Simulation summary

| Formula | Space group | Theory | Bulk elastic modulus [GPa] |
|---|---|---|---|
| Ta3FeCo8 | C2/m | r2SCAN | 243 |
| MgZrF6 (magnesium hexafluorozirconate) | R-3, #148 | r2SCAN | 10 |
| CsInS2 | C2/c, #15 | r2SCAN+rVV10 | 28 |
| Ag12Cd6Sn4TaMoTe12Se12 | C2 | r2SCAN+rVV10 | 46 |